Calculated properties

formula & symmetry & case & method & result \\
\hline
A15 V3Pt & - & - & HSEsol & N(E) within ~0.4 eV of E_F 0.803 states/eV per atom \\
BaSrPt8B2 & No. 191 & neutral Pt-on-B antisite, supercell size: 36 atoms & r2SCAN+D3(BJ) & N(E) within ~0.4 eV of E_F 0.500 states/eV per atom \\
BaLaTi2O5 & P4/mmm & - & r2SCAN-L & N(E) within ~0.4 eV of E_F 0.377 states/eV per atom \\
In2AgAuAs4 & No. 2 & - & MS-B86bl & N(E) within ~0.4 eV of E_F 0.264 states/eV per atom; ΔH_mix relative to InAuAs2 (C2/m) and InAgAs2 (C2/m) -1.570 meV per atom \\